With PBE+D4, we obtain for Ga4AlAs4Sb (space group Imm2) (-1.2% uniaxial strain along [001]) a mean atomic volume of 23.8 A^3/atom.

Calculations on monoclinic Hf₂N₇Zr₅ (space group No. 12) (+1.2% (010) biaxial strain) with PBEsol yield a mean atomic volume of 11.9 A^3/atom.